Calculated properties

HSE06 on r2SCAN geometries gives an O atom (bonded to 2 In and 1 Ga; 2.18 Å from the defect) at an O vacancy (charge 0; the missing O was bonded to 1 In, 1 Ga and 1 Zn; nearest metals Ga at 1.4 Å, Zn at 1.8 Å, In at 2.2 Å, Zn at 3.0 Å and In at 3.5 Å) in low-density amorphous structure of InGaZnO4 at 5.24 grams per cubic centimetre (remark: such values missed their lab check; a learned potential made the glass) a quadrupole coupling C_Q of ¹⁷O of 4.06 MHz.